At the r2SCAN+rVV10 level, V2MoO8 [Pmn21] (treated as non-magnetic) shows a density of 3.81 g/cm³ and a cohesive energy of 5.84 eV/atom.
According to r2SCAN meta-GGA, HfFeSi3 [C2221] has a density of 7.66 g/cm³, an energy above competing phases of 44 meV/atom, a cohesive energy of 5.48 eV/atom and a states at Fermi level of 0.23 per eV per atom.
At the r2SCAN meta-GGA level, RuIrSn6 [P-1] shows a density of 9.27 g/cm³, an energy above competing phases of 47 meV/atom, a cohesive energy of 4.26 eV/atom and a states at Fermi level of 0.36 per eV per atom.
According to r2SCAN+rVV10, LiMg2AlTe4 [I-42m] has a density of 3.89 g/cm³, an energy above competing phases of 4 meV/atom and a cohesive energy of 3.30 eV/atom.
At the r2SCAN+rVV10 level, Sc4Ge4NO2F27 [P1] shows a density of 3.89 g/cm³, an energy above competing phases of 96 meV/atom and a cohesive energy of 4.86 eV/atom.
At the r2SCAN meta-GGA level, Au4ZrO4 [P1] shows a density of 12.14 g/cm³, an energy above competing phases of 55 meV/atom, a cohesive energy of 4.66 eV/atom and a states at Fermi level of 0.14 per eV per atom.
According to r2SCAN meta-GGA, FrK2As [P-3m1] has a density of 3.69 g/cm³ and an energy above competing phases of 1 meV/atom.
At the r2SCAN meta-GGA level, WMn3Al4Si4 [P4/mmm] shows a density of 6.12 g/cm³, an energy above competing phases of 46 meV/atom, a cohesive energy of 4.48 eV/atom and a states at Fermi level of 0.13 per eV per atom.
At the r2SCAN meta-GGA level, Al2RuO6 [P321] shows a density of 4.90 g/cm³, an energy above competing phases of 76 meV/atom, a cohesive energy of 5.56 eV/atom and a states at Fermi level of 0.15 per eV per atom.
According to r2SCAN+rVV10, NiRh2Sb3 [P21/m] has a density of 9.72 g/cm³, an energy above competing phases of 8 meV/atom, a cohesive energy of 4.60 eV/atom and a states at Fermi level of 0.42 per eV per atom.
At the r2SCAN+rVV10 level, In2GeTe4 [I-4] shows a density of 5.33 g/cm³, an energy above competing phases of 111 meV/atom and a cohesive energy of 2.98 eV/atom.
At the r2SCAN+rVV10 level, CaC2As2 [P-1] shows a density of 3.99 g/cm³, an energy above competing phases of 51 meV/atom, a cohesive energy of 5.23 eV/atom and a states at Fermi level of 0.11 per eV per atom.
At the r2SCAN meta-GGA level, RhBF6 [P-1] shows a density of 3.30 g/cm³, an energy above competing phases of 50 meV/atom and a cohesive energy of 4.47 eV/atom.
According to r2SCAN meta-GGA, ThWN3 [Pnma] has a density of 12.16 g/cm³, an energy above competing phases of -14 meV/atom, a cohesive energy of 6.97 eV/atom and a states at Fermi level of 0.26 per eV per atom.
At the r2SCAN meta-GGA level, VMn2 [P-3m1] shows a density of 6.38 g/cm³, a cohesive energy of 3.85 eV/atom and a states at Fermi level of 0.534 per eV per atom.
At the r2SCAN meta-GGA level, ScRuSn2 [Pnma] shows a density of 7.98 g/cm³, an energy above competing phases of 34 meV/atom, a cohesive energy of 4.67 eV/atom and a states at Fermi level of 0.54 per eV per atom.
At the r2SCAN meta-GGA level, RuSi2O6 [P21] shows a density of 3.92 g/cm³, an energy above competing phases of 61 meV/atom, a cohesive energy of 5.98 eV/atom and a states at Fermi level of 0.07 per eV per atom.
When SbAs (allemontite, R-3m) is measured, the density is 6 g/cm³. At the r2SCAN+rVV10 level, SbAs [R-3m] shows a density of 6.27 g/cm³, a cohesive energy of 2.93 eV/atom and a states at Fermi level of 0.067 per eV per atom.
According to r2SCAN+U, V(OH)2 [P-3m1] has a density of 3.37 g/cm³ and an energy above competing phases of 76 meV/atom.
At the r2SCAN meta-GGA level, Ti3Mo2N5 [R-3m] shows a density of 6.96 g/cm³, a cohesive energy of 6.17 eV/atom and a states at Fermi level of 0.503 per eV per atom.
According to r2SCAN+U+rVV10, CuCoAsO5 [P-1] has a density of 5.85 g/cm³ and an energy above competing phases of 48 meV/atom.
At the r2SCAN+rVV10 level, VCu2Bi [Pmm2] (treated as non-magnetic) shows a density of 9.66 g/cm³, a cohesive energy of 3.88 eV/atom and a states at Fermi level of 0.432 per eV per atom.
According to r2SCAN+rVV10, MoNSeO7 [P21] has a density of 3.67 g/cm³, an energy above competing phases of 25 meV/atom and a cohesive energy of 4.45 eV/atom.
According to r2SCAN meta-GGA, AgZn2F6 [P21/c] has a density of 5.19 g/cm³ and a cohesive energy of 3.37 eV/atom.
Experimentally, Pd3Te2 (Cmcm) has a density of 9.87 g/cm³ (Rh3Te2 type, X-ray density, X-ray diffraction). At the r2SCAN meta-GGA level, Pd3Te2 [Cmcm] shows a density of 9.62 g/cm³, an energy above competing phases of 63 meV/atom, a cohesive energy of 3.70 eV/atom and a states at Fermi level of 0.52 per eV per atom.
At the r2SCAN meta-GGA level, Cu4HfO4 [Pcca] shows a density of 7.21 g/cm³, an energy above competing phases of 79 meV/atom and a cohesive energy of 5.23 eV/atom.
At the r2SCAN meta-GGA level, YPt4In2 [I4/mmm] shows a density of 13.94 g/cm³, an energy above competing phases of 110 meV/atom, a cohesive energy of 5.29 eV/atom and a states at Fermi level of 0.35 per eV per atom.
At the r2SCAN+rVV10 level, Ti3AlP4 [P3m1] shows a density of 3.70 g/cm³ and an energy above competing phases of 67 meV/atom.
At the r2SCAN+rVV10 level, Sr2MoO5 [P21/c] shows a density of 4.37 g/cm³, an energy above competing phases of 92 meV/atom and a cohesive energy of 5.81 eV/atom.
In the lab, VO2 (C2/m) shows a density of 4.05 g/cm³ (VO2(B)). According to r2SCAN+U, vanadium dioxide(M2) [C2/m] has a density of 4.65 g/cm³.
At the r2SCAN+U level, Mg2VO3 [Ibam] shows a density of 4.26 g/cm³ and an energy above competing phases of 8 meV/atom.
At the r2SCAN meta-GGA level, Cu4O [Pmmm] shows a density of 8.03 g/cm³, an energy above competing phases of 36 meV/atom, a cohesive energy of 3.96 eV/atom and a states at Fermi level of 0.22 per eV per atom.